Computed values

crystal	space group	case	theory	remark	result
hexagonal Cu5 Lu1	P6/mmm, No. 191	in the LuNi₅ lattice	r²SCAN	-	near-Fermi-level density of states (DOS, window half-width ≈ 0.2 eV) 0.472 states/eV per atom
tetragonal Ag1 Cu3 Zn4	P4/mmm, No. 123	under uniaxial strain of +1.5% in the [001] direction, other dimensions fixed	r2SCAN+D3(BJ)	-	near-Fermi-level density of states (DOS, window half-width ≈ 0.2 eV) 0.238 states/eV per atom; E_strained − E_unstrained 1.446 meV/atom; σ_uniaxial (tensile > 0) 2.270 GPa
tetragonal Al3 Pt1 Ru2	P4/mmm, No. 123	-	TPSS	-	near-Fermi-level density of states (DOS, window half-width ≈ 0.2 eV) 0.468 states/eV per atom
monoclinic Se3 Ta2	P2₁/m, No. 11	+0.75% biaxial strain parallel to (100)	r2SCAN+SOC	-	near-Fermi-level density of states (DOS, window half-width ≈ 0.2 eV) 0.386 states/eV per atom
L12 PtNi3	Pm-3m	+3% uniaxial strain along [110], other dimensions held	r²SCAN	-	near-Fermi-level density of states (DOS, window half-width ≈ 0.2 eV) 1.167 states/eV per atom; mean Fermi velocity ⟨v_F⟩ 2.972 10⁵ m/s; spin polarisation of the electronic states near the Fermi level -73.13 %; largest local spin magnetic moment μ_spin 0.876 μ_B; E_strained − E_unstrained 9.338 meV/atom; σ_uniaxial (tensile > 0) 8.965 GPa
tetragonal Cd2 In1 La1 Si1	I4mm, No. 107	in the Mg₂LaInSi lattice	optB86b-vdW	-	near-Fermi-level density of states (DOS, window half-width ≈ 0.2 eV) 0.586 states/eV per atom
tetragonal Co4 Mo1 Nb5	P4/mmm, No. 123	-	r²SCAN	-	near-Fermi-level density of states (DOS, window half-width ≈ 0.2 eV) 1.115 states/eV per atom
orthorhombic Bi1 Cu1	Pmma, No. 51	under biaxial strain of +2% in the (001) plane, other dimensions fixed	rev-vdW-DF2	doubtful	near-Fermi-level density of states (DOS, window half-width ≈ 0.2 eV) 0.369 states/eV per atom
trigonal Bi2 P2 Ti3 Zr1	P3m1, No. 156	-	r²SCAN	-	near-Fermi-level density of states (DOS, window half-width ≈ 0.2 eV) 0.362 states/eV per atom
orthorhombic Hf1 Nb4 Ta3	Cmmm, No. 65	-	r²SCAN	-	near-Fermi-level density of states (DOS, window half-width ≈ 0.2 eV) 1.492 states/eV per atom
tetragonal Bi2 Cs2 Lu2 S1	I4/mmm, No. 139	uniaxial strain ε = +0.8% along [100]	PBEsol	-	near-Fermi-level density of states (DOS, window half-width ≈ 0.2 eV) 0.287 states/eV per atom; E_strained − E_unstrained 0.546 meV/atom; σ_uniaxial (tensile > 0) 0.664 GPa
Ag3Sn4	R-3m	-	r2SCAN-L	doubtful: the k-mesh, or the interpolation on it, may be too coarse	near-Fermi-level density of states (DOS, window half-width ≈ 0.2 eV) 0.434 states/eV per atom
tetragonal O6 Ru1 Sr2 Y1	P4/mmm, No. 123	-	PBEsol	doubtful	near-Fermi-level density of states (DOS, window half-width ≈ 0.2 eV) 0.392 states/eV per atom; spin polarisation of the electronic states near the Fermi level 44.06 %
MgZrCo2	Fm-3m	+1.5% biaxial strain in the (110) plane	PBEsol	-	near-Fermi-level density of states (DOS, window half-width ≈ 0.2 eV) 0.428 states/eV per atom; mean Fermi velocity ⟨v_F⟩ 3.244 10⁵ m/s; E_strained − E_unstrained 4.904 meV/atom; mean in-plane stress σ_∥ (positive = tensile) 3.721 GPa
rhombohedral Ge2 Li1	R3̄m, No. 166	uniaxial strain ε = +3% along [0001]	HSE06	-	near-Fermi-level density of states (DOS, window half-width ≈ 0.2 eV) 0.262 states/eV per atom; mean Fermi velocity ⟨v_F⟩ 8.529 10⁵ m/s
orthorhombic B1 Mg2 Pt4	Cmmm, No. 65	under 6 GPa pressure	LDA	-	near-Fermi-level density of states (DOS, window half-width ≈ 0.2 eV) 0.296 states/eV per atom